Simulation summary

PBE0-D3(BJ)//ωB97X-D3(BJ) gives the gas-phase ion-pair formation e⁻ + SiMe3Cl → SiMe3⁺ + Cl⁻ + e⁻ (remark: not checked against measurements) a reaction threshold energy from thermochemistry at 0 K of 7.66 eV.
r2SCAN on r2SCAN+rVV10 geometries predicts that an S atom (bonded to 2 Si of the surface) of adsorbed atomic S on Si(100)-(2×1) with the dangling bond of every dimer atom saturated by one H (coverage = 0.85/nm2) (remark: a bond of the surface opens) has a Bader charge on S in the ground state of -1.30 e, a Bader atomic charge q(S) in the core-hole final state, hole charge counted of -0.78 e and a screening electrons gained by the adsorbate with the core hole (Bader count, which overstates charge transfer) of 0.48.
PBE0-D3(BJ)//ωB97X-D3(BJ) gives gaseous ZrCp(NMe2) (name: (cyclopentadienyl)(dimethylamido)zirconium) (remark: the singlet is spin-contaminated, so the true gap is probably about twice this) a ΔE(triplet → singlet) excluding zero-point energy of 0.14 eV.
r2SCAN predicts that titanium disilicide(101) surface (Fddd) (C54-type with b < a < c, relaxed 1×1 slab of thickness 17.8 Å, cleaved between layers 1.03 Å apart, Si termination on both faces, Ti site at a depth of 1.31 Å from the outermost atom) has an outward displacement from the ideal bulk position of -0.05 angstrom, an in-plane displacement from the bulk position of 0.03 angstrom, a Bader charge of 1.20 e and a shortest Ti-Si interatomic distance of 2.449 angstrom.
r2SCAN predicts that a Ga atom (bonded to 4 O; 3.51 Å from the defect) at interstitial H (charge +1; as a hydroxyl; nearest metals Ga at 2.7 Å, In at 2.8 Å, In at 2.8 Å, In at 2.8 Å and Zn at 2.9 Å) in amorphous 3:1:2 indium-gallium-zinc oxide (remark: not checked against measurements; a learned potential made the glass; includes a lasting rearrangement of the glass; without the cell's charged background, about 0.2 eV higher per unit of positive charge; with the core hole its sign may differ) has a Ga 1s BE shift (initial state only) vs. mean Ga BE of the defect-free film of 0.50 eV and a Ga 1s binding energy shift without final-state effects, relative to the same atom in the absence of the defect of -0.01 eV.
HSE06 gives an interface-adjacent O vacancy in the SiO2/4H-SiC(11-20) heterostructure (4.7 Å into the amorphous SiO2 from interface 2, at a site bonded to 2 Si, Fermi level at the VBM of 4H-SiC, against O2 molecules) (remark: one site in one model; not converged with the cell's size; not checked against measurements) an E_f (q = +2) of 3.44 eV.
transition-state theory on PBE0-D3(BJ) predicts that the gas-phase reaction Bi(OEt)3 + H2O → Bi(OH)(OEt)2 + EtOH (remark: not checked against measurements; the barrier from the reactants' complex may be much higher) has a log10 k_eff (s⁻¹) per molecule at 100 Pa co-reactant pressure and 200 °C of 0.4, a log10 k_eff (s⁻¹) per molecule at 100 Pa co-reactant pressure and 300 °C of 0.6 and a log10 k_eff (s⁻¹) per molecule at 100 Pa co-reactant pressure and 400 °C of 0.8.
PBEsol gives the Cu impurity on the (110) surface of molybdenum (Im-3m) (unreconstructed vicinal (5 4 -1) surface, steps along [1-11], terrace width 11.5 Å, one Cu per 8.1 Å of step length, relative to Cu substituting for a surface-layer Mo atom at the terrace center) (remark: not checked against measurements) a site energy for substitution of a step-edge Mo atom of -0.32 eV, a site energy for substitution of a top-layer Mo atom at the foot of the step of 0.62 eV, an energy of the adatom site at the step, with the extra Mo atom at its bulk chemical potential of -0.28 eV and a site energy of the solute adsorbed on the terrace, with a bulk reservoir for the extra molybdenum atom of 0.30 eV.
rev-vdW-DF2 gives the surface reaction CH2NC* → CHNC* + H* on the Si-terminated IrSi(011) surface (axes b < a < c) (remark: this method missed its lab check) an energy barrier for the surface reaction from the adsorbed initial state of 1.02 eV.
HSE06 gives an interstitial phosphorus atom in c-indium(III) oxide (remark: a lower state may be missing; this method missed its lab check) a max. stable charge state q of 5 e and a lowest charge state that is stable of 0.00 e.
optB88-vdW//rev-vdW-DF2 predicts that the reaction CoCp(CO)2(g) + 2 Al(CH3)2Cl(g) + 3 H2(g) → CoAl(s) + Al(CH3)Cl2(g) + CH3CHCH2(g) + C2H4(g) + 2 CO(g) + 2 CH3(g) + CH4(g) (remark: this method missed its lab check, putting depositions too far uphill) has a ΔEel for the reaction of 2.78 eV, a reaction free energy at 200 °C with each gas at 1 bar of 1.47 eV, a reaction free energy at 300 °C with each gas at 1 bar of 1.16 eV and a reaction free energy at 400 °C with each gas at 1 bar of 0.86 eV.
ωB97M-V/SMD//B3LYP-D4 predicts that aqueous Ge-Si scission with F⁻ as the etching species (GeH(SiH3)(OH)-SiH3 cluster for SiGe) (adduct-free direct pathway, 1 M etchant, 3 added explicit waters) (remark: this method missed its lab check) has a Gibbs free energy of the reactant complex relative to the separated reactants at 25 °C of 25.4 kJ mol⁻¹, a ΔG of the intermediate vs. separated reactants (bond broken, new group bound to the center, 25 °C) of 130.2 kJ mol⁻¹, a free energy of the hydrogen-transfer transition state TS2 with respect to the isolated reactants at 25 °C of 136.8 kJ mol⁻¹ and a Gibbs free energy of the product complex relative to the separated reactants at 25 °C of 24.5 kJ mol⁻¹.
r2SCAN + SOC gives ScAgSn (P-62m) (DFT-r2SCAN optimised crystal structure) a ρ₀λ product along a (constant mean free path approximation) of 94.6 ×10⁻¹⁶ Ω m², a resistivity–mean free path product for transport along c, constant-λ approximation of 45.4 ×10⁻¹⁶ Ω m² and a ρ·λ (constant-MFP model, with ρ taken as 3/Tr σ) of 69.5 ×10⁻¹⁶ Ω m².
PBE0-D3(BJ)//ωB97X-D3(BJ) gives gaseous FeOF2 (name: difluorooxoiron) (remark: not checked against measurements) a vertical ionization potential of 11.77 eV, a vertical electron affinity (VEA) of 3.00 eV and a VDE (anion) of 3.98 eV.
r2SCAN+rVV10//rev-vdW-DF2 gives the reaction Ru(PhEt)(chd)* → Ru(PhEt)* + chd* on Ru(0001) precovered with 5.0 O per nm² (1.59 nm² cell, PhEt: ethylbenzene, chd: 1,3-cyclohexadiene) (remark: the same calculation in rev-vdW-DF2 missed its lab check on clean surfaces' barriers; the clean surface's value is doubtful; DFT didn't follow the whole path; it binds differently on the clean surface) a difference in gas-referenced transition-state energy between the covered and clean surfaces (covered − clean) of 2.36 eV.
r2SCAN gives Pb solute atom in the Σ7 (321)/[-111] symmetric tilt GB in face-centred cubic Au (replacing gold 2.0 Å from the grain-boundary plane, one solute atom for every 0.95 nm²) (remark: this method missed its lab check) a solute binding energy relative to a substitutional site in bulk Au, negative if bound of -0.47 eV.
RPBE//rev-vdW-DF2 gives the step from cyclo[C(CHCH2)CHCHCHCH]* and O* (initial state) to cyclo[C(CHCH)CHCHCHCH]* and OH* (final state) on the Ir(111) facet (remark: not checked against measurements) an energy of reaction with all species adsorbed separately of 0.32 eV.
r2SCAN+rVV10 predicts that free-standing pristine graphene (in a periodic sheet of 72 atoms) has a M_tot (spin) of 0.00 Bohr magnetons, a radius of the widest straight channel through the sheet (to the nuclei) of 1.42 Å and an out-of-plane buckling of 0.02 Å.
rev-vdW-DF2//r2SCAN+rVV10 predicts that Si2Cl6 adsorbed on fluorinated monoclinic HfO2(001) with 7.6 bridging F per nm² (coverage 0.95 × 10¹⁴ cm⁻², molecular state) (remark: not checked against measurements; partly dissociated, with a bond stretched by over 18%; one of several forms of this termination; the surface is metastable, as it has a lower form) has an energy of adsorption, negative when adsorption is favorable of -1.64 eV.
HSE06 + transition-state theory with a kT/h prefactor gives O-vacancy defect near the interface of an amorphous Al2O3 film on amorphous InGaZn4O7 (1.3 Å into the amorphous Al2O3 from interface 2, total charge +1, reaction: H in the O vacancy → the vacancy + H on a nearby anion) (remark: one path at one site in one model; not checked against measurements) a log10 of the ZPE-corrected forward rate constant in s⁻¹ at 125 °C of -8.9 and a log10 of the ZPE-corrected forward rate constant in s⁻¹ at 400 °C of 0.3.
PBE0-D3(BJ) predicts that the gas-phase reaction Te(NEtMe)2 → Te(NHMe)(NEtMe) + C2H4 (remark: not checked against measurements) has an enthalpy of reaction at 298 K of 93.5 kJ mol⁻¹ and a reaction entropy at a temperature of 298 K and a pressure of 1 bar of 175 J/(mol K).
ωB97M-V//ωB97X-D3(BJ) gives dissociative ionization of gas-phase BiBr3 by electron impact to give BiBr2⁺ + Br + 2e⁻ (remark: not checked against measurements) a reaction threshold energy from thermochemistry at 0 K of 10.58 eV.
PBEsol gives polar o-Hf0.5Zr0.5O2 with 6.25% of the cations replaced by La and 1.56% of the O sites left vacant as compensation (σ = 0, one Hf15Zr15La2O63 SQS supercell, coherent polarization reversal with polar/spacer layer exchange) (remark: not checked against measurements) a barrier height for polarization switching of 48.5 meV per formula unit, a relative energy of the reversed state (initial state = 0, dopants not redistributed) of 26.8 meV per formula unit and a switched charge density along c divided by two (Ps) of 46.5 μC cm⁻².
ωB97M-V//ωB97X-D3(BJ) predicts that the gas-phase ion-pair formation e⁻ + AsI → As⁺ + I⁻ + e⁻ (remark: not checked against measurements; an atom's spin-orbit lowering may be too small) has a reaction threshold energy from thermochemistry at 0 K of 8.68 eV.
HSE06 on r2SCAN geometries predicts that an In atom (neighbours O at 2.03, 2.10, 2.14, 2.24 and 2.35 Å; nearest metal In at 2.83 Å; 2.26 Å from the defect) at an O vacancy (charge +1; the missing O was bonded to 3 In; nearest metals In at 1.8 Å, In at 2.3 Å, In at 2.7 Å, In at 3.8 Å and In at 3.9 Å) in amorphous In-Ga-Zn oxide (In:Ga:Zn = 4:1:1) (remark: not checked against measurements; a learned potential made the glass; it may ionize in a larger cell; this method's Ga and In couplings were 30 to 70% too small in two measured radicals; the isotropic part lacks core polarization; this form is never the stable one in HSE06) has an isotropic part of the ¹¹⁵In hyperfine tensor of 1386 MHz, a smallest-magnitude eigenvalue of the In-115 hyperfine matrix of 1347 MHz, an intermediate-magnitude principal value of the ¹¹⁵In hyperfine tensor of 1349 MHz and a ¹¹⁵In HFCC (largest-magnitude principal component) of 1462 MHz.
r2SCAN-D4//ωB97X-D3(BJ) predicts that the gas-phase dissociative electron attachment e⁻ + AlMe2(OCH2CF3) → AlMe2 + OCH2CF3⁻ (remark: not checked against measurements) has a reaction threshold energy from thermochemistry at 0 K of 2.56 eV.
scalar-relativistic ωB97M-V predicts that an isolated pair of neutral Ti and Lu atoms (lowest electronic state found, head-on collision, by centre-of-mass energy) (remark: not checked against measurements) has a minimum internuclear distance at a collision energy of 1000 eV of 0.611 angstrom and a minimum internuclear distance at a collision energy of 3000 eV of 0.4387 angstrom.
BEEF-vdW + harmonic transition-state theory on rescaled rev-vdW-DF2 geometries and vibrations predicts that outward migration of carbon at Rh(110) (initial state: most stable subsurface site down to 2.15 Å, final state: most stable surface site, 1.6 C atoms nm⁻²) has a log₁₀(k/s⁻¹) at 200 °C of 10.2, a log₁₀(k/s⁻¹) at 300 °C of 10.7 and a log₁₀(k/s⁻¹) at 400 °C of 11.1.
ωB97M-V//ωB97X-D3(BJ) gives gaseous Ir(NMe2) (name: (dimethylamido)iridium) (remark: not checked against measurements; a ground state's spin is unsure) an IE_ad of 7.28 eV.
scalar-relativistic Hartree-Fock predicts that an isolated neutral Y–Ru atom pair (lowest state found, impact parameter b = 0, vs. Ecm) (remark: not checked against measurements) has a minimum internuclear distance at a collision energy of 3000 eV of 0.4728 angstrom.
harmonic transition-state theory on RPBE//rev-vdW-DF2 gives the reaction Ni(Cp)* → Ni(cyclo[CCHCHCHCH])* + H* on Al/Ni-terminated NiAl(110) precovered with 3.2 I per nm² (periodic surface cell of 0.94 square nanometres) (remark: the barrier may be too high, as the path starts above the reactants' lowest state) a log10(kf/s⁻¹) at 200 °C of -9.2, a log10(kf/s⁻¹) at 300 °C of -5.3, a log10(kf/s⁻¹) at 400 °C of -2.6 and a log10 of the reverse reaction rate per site in s⁻¹ at unit coverages and 300 °C of 7.3.
r2SCAN gives an O atom (bonded to 1 In, 2 Ga and 1 Zn; 2.62 Å from the defect) at an O vacancy (charge 0; the missing O was bonded to 1 In, 1 Ga and 2 Zn; nearest metals Zn at 1.7 Å, Zn at 1.7 Å, Ga at 1.7 Å, In at 2.4 Å and In at 3.4 Å) in amorphous InGaZnO4 generated with a cooling rate of 270 K/ps (remark: such values missed their lab check; a learned potential made the glass; includes a lasting rearrangement of the glass) a ¹⁷O quadrupole coupling C_Q (eQV_zz/h) of -2.15 MHz and a quadrupole asymmetry parameter η of 0.80.